1. Na14Li [P42/mnm], (310) slab: DFT (r2SCAN) E_surf 0.2 J m⁻²
2. cubic double perovskite Sr2AlTaO6, (311) slab: DFT (r2SCAN) E_surf 1.5 J m⁻²
3. NiIn8Se6 [Pnnm], (130) slab, nonmagnetic calculation: r2SCAN+rVV10 E_surf 0.5 J m⁻²
4. Sr2FeTiO6 [I4/m], (001) slab: DFT (r2SCAN) (remark: may be polar) E_surf 1.1 J m⁻²
5. FeCo2Zn [Fm-3m], (210) slab: DFT (r2SCAN) E_surf 2.2 J m⁻²
6. ordered Zr1.5Ti0.5Te [P4mm], (001) slab: optB86b-vdW E_surf 0.3 J m⁻²
7. CuMgSi2O6 [P21/c], (010) surface: DFT (r2SCAN) E_surf 1.0 J m⁻²
8. AgBi2O6 [P42/mnm], (210) surface: DFT (PBEsol) E_surf 0.8 J m⁻²